{"compound": "Ag", "system": "(001) in-plane biaxial strain of -0.75%", "method": "PBEsol+SOC", "remark": "doubtful: the k-mesh, or the interpolation on it, may be too coarse", "energy relative to the unstrained cell [meV/atom]": 0.348, "mean in-plane stress, positive in tension [GPa]": -0.508}
{"compound": "KTaO3", "space_group": "Pm-3m", "system": "+1.5% biaxial strain in the (001) plane", "method": "PET-MAD-S 1.6 (machine-learned potential)", "energy relative to the unstrained cell [meV/atom]": 7.506, "mean in-plane stress, positive in tension [GPa]": 6.151}
{"compound": "AlN", "system": "(0001) in-plane biaxial strain of -0.5%", "method": "PET-MAD-S 1.6 (machine-learned potential)", "energy relative to the unstrained cell [meV/atom]": 0.731, "mean in-plane stress, positive in tension [GPa]": -2.275}
{"compound": "K2PtBr4", "space_group": "P4/mmm", "system": "+2% biaxial (001) strain at constant perpendicular cell length", "method": "PBEsol", "energy relative to the unstrained cell [meV/atom]": 2.293, "mean in-plane stress, positive in tension [GPa]": 0.580}
{"compound": "Ti", "space_group": "P6/mmm", "system": "(0001) in-plane biaxial strain of -0.5%", "method": "GFN1-xTB (tight binding)", "energy relative to the unstrained cell [meV/atom]": 0.221, "mean in-plane stress, positive in tension [GPa]": -1.610}
{"compound": "InN", "system": "+3% biaxial (0001) strain at constant perpendicular cell length", "method": "PBE+D4", "energy relative to the unstrained cell [meV/atom]": 25.30, "mean in-plane stress, positive in tension [GPa]": 7.915}
{"compound": "antifluorite Rb2S", "space_group": "Fm-3m", "system": "(001) in-plane biaxial strain of -1.6%", "method": "SevenNet-0 (machine-learned potential)", "energy relative to the unstrained cell [meV/atom]": 1.959, "mean in-plane stress, positive in tension [GPa]": -0.492}
{"compound": "cubic BAs", "system": "(001) in-plane biaxial strain of +2%", "method": "PET-OMat-S (machine-learned potential)", "energy relative to the unstrained cell [meV/atom]": 9.234, "mean in-plane stress, positive in tension [GPa]": 5.222}
{"compound": "Mg2GeO4", "space_group": "Fd-3m", "system": "+2.25% biaxial strain in the (001) plane, other dimensions held", "method": "PET-MAD-S 1.6 (machine-learned potential)", "energy relative to the unstrained cell [meV/atom]": 11.70, "mean in-plane stress, positive in tension [GPa]": 7.878}
{"compound": "LaAuGe", "space_group": "P63mc", "system": "(0001) in-plane biaxial strain of +0.75%", "method": "PBE", "energy relative to the unstrained cell [meV/atom]": 1.359, "mean in-plane stress, positive in tension [GPa]": 1.209}
{"compound": "AlSb", "system": "+4.5% biaxial (001) strain at constant perpendicular cell length", "method": "PET-OMat-S (machine-learned potential)", "energy relative to the unstrained cell [meV/atom]": 37.78, "mean in-plane stress, positive in tension [GPa]": 4.051}
{"compound": "GaN", "system": "uniaxial strain ε = -3% along [0001]", "method": "PBE", "energy relative to the unstrained cell [meV/atom]": 11.45, "uniaxial stress, positive in tension [GPa]": -10.18}
{"compound": "MgZn2O3", "space_group": "P3m1", "system": "uniaxial strain ε = +0.5% along [0001]", "method": "rigid-ion Morse (force field)", "energy relative to the unstrained cell [meV/atom]": 0.153, "uniaxial stress, positive in tension [GPa]": 0.865}
{"compound": "BeZnSeTe", "space_group": "P3m1", "system": "+1.5% biaxial strain in the (0001) plane", "method": "PET-MAD-S 1.6 (machine-learned potential)", "energy relative to the unstrained cell [meV/atom]": 4.141, "mean in-plane stress, positive in tension [GPa]": 1.885}
{"compound": "ZnO", "space_group": "F-43m", "system": "uniaxial strain ε = -1.2% along [110]", "method": "rigid-ion Morse (force field)", "energy relative to the unstrained cell [meV/atom]": 0.558, "uniaxial stress, positive in tension [GPa]": -1.294}
{"compound": "3C-SiC", "space_group": "F-43m", "system": "-2% uniaxial strain along [001]", "method": "PET-OMAD-S (machine-learned potential)", "energy relative to the unstrained cell [meV/atom]": 3.745, "uniaxial stress, positive in tension [GPa]": -5.715}